Computed values

formula & system & theory & remark & result \\
\hline
N_O in amorphous In-Ga-Zn-O (In:Ga:Zn = 4:2:3) & where the removed O had bonds to Ga (1.82 Å), Zn (1.97 and 2.02 Å) and In (2.26 Å) & HISS & a learned potential made the glass; not checked against measurements, and a related check on crystals missed; one site in one model & (+/-) CTL below the CBM 1.34 eV; (+/-) CTL above the VBM 1.71 eV \\
a-InGaZnO$_{4}$ & Zn atom (with a share of the trapped electrons; neighbours O at 2.01 and 2.12 Å; nearest metal Zn at 2.44 Å; 1.78 Å from the defect) at an O vacancy (charge 0; the missing O was bonded to 1 Ga and 2 Zn; nearest metals Zn at 1.8 Å, Zn at 2.4 Å, Ga at 3.5 Å, Zn at 3.6 Å and Zn at 3.6 Å) & LAK ΔSCF on r2SCAN geometries & not checked against measurements; a learned potential made the glass; it may ionize in a larger cell; includes a lasting rearrangement of the glass & XPS chemical shift ΔE$_{b}$ of the Zn 2p level relative to its mean in the defect-free film -0.15 eV \\
CHNH$_{2}$(ads) → NH$_{2}$(ads) + CH(ads) on RhSi(011) with Si termination, MnP structure type, axes b < a < c & - & r2SCAN+rVV10//rev-vdW-DF2 & the same calculation in rev-vdW-DF2 missed its lab check & transition-state energy relative to the adsorbed reactant 0.89 eV \\
m-HfO$_{2}$ & Hf$_{i}$ center, total magnetic moment 0 μB for q = +2 and 1 μB for q = +1 & DD-r2SCAN & a lower electronic state was found; such barriers missed their lab check, and real ones can be far lower & Marcus activation energy for electron capture by the defect in charge state +2 0.31 eV \\
gas-phase reaction ZnH(OEt) → ZnH + OEt & - & a collision-limit estimate on r2SCAN-D4//PBE0-D3(BJ) & not checked against measurements & maximum possible log10 k∞ at 200 °C, k∞ in s⁻¹ -20.1; maximum possible log10 k∞ at 300 °C, k∞ in s⁻¹ -13.5; maximum possible log10 k∞ at 400 °C, k∞ in s⁻¹ -8.8 \\
amorphous SiO$_{2}$ with 4.1 OH/nm² & Mo(CO)6 adsorbed on a full inhibitor layer of 1,2,4-triazole (bound by triazole + OH* → C2H2N3* + H2O; 3.4 per nm²), cell footprint 1.45 nm² & r2SCAN+rVV10 & not checked against measurements; one patch of a glass that a learned potential made; the slab has a lower form & non-dissociative adsorption energy (negative if bound) -0.61 eV \\
Si-doped polar orthorhombic ZrO$_{2}$ (Pca2₁) with Si on 6.25% of cation sites & uniform switching with polar-spacer interchange, (001) film, ε$_{biax}$ = -1%, one quasirandom Zr$_{30}$Si$_{2}$O$_{64}$ cell & r2SCAN+rVV10 & not checked against measurements & ferroelectric switching barrier 13.5 meV per formula unit; relative energy of the reversed state (initial state = 0, dopants not redistributed) 0.0 meV per formula unit; P$_{sp}$ (half the switching charge along c) 43.0 μC/cm² \\
the gas-phase silylation RuF5 + Si2H6 → Ru(SiH3)F4 + SiH3F & - & r2SCAN-D4//ωB97X-D3(BJ) & not checked against measurements; spin-contaminated; a species has a lower, rearranged form; a species is a high-lying doublet, not what would really form & heat of reaction ΔH at 298 K -193.2 kJ/mol \\
wurtzite GaN with Sr on 16.7% of the cation sites and Ge on 16.7% of the cation sites & stress-free, one quasi-random Ga32Sr8Ge8N48 cell & r2SCAN+rVV10 & - & effective coordination number of nitrogen 3.3; mean N bond length 1.944 angstrom \\
amorphous Al$_{2}$O$_{3}$ with 7.2 OH/nm² & reaction O-H* + ZnEt2 → O-ZnEt* + C2H6 (ZnEt2 = diethylzinc), cell footprint 1.11 nm² & r2SCAN+rVV10 & this method missed its lab check on barriers; one patch of a glass that a learned potential made; the slab has a lower form & reaction barrier from the adsorbed state 0.41 eV; E$_{TS}$ − E(separated reactants) -0.71 eV \\
Si(111) surface with each topmost Si atom capped by a single OH & etch step (*Si)3Si(OH) + HBr(g) → (*Si)3SiBr + H2O(g) (HBr replacing OH), computational cell spanning 1.15 nm² in the surface plane & r2SCAN+rVV10 & the saddle covers only a later part of the step & zero-point correction to the activation barrier (from the start of the path) 0.05 eV; zero-point energy correction to the TS energy with respect to the isolated reactants 0.16 eV \\
reaction HfCl* → Hf* + Cl* on Si-terminated HfSi(210) (axes b < c < a) & - & rev-vdW-DF2 & this method puts whole depositions too far uphill & reaction energy E$_{rxn}$, non-interacting separate adsorbates 0.97 eV \\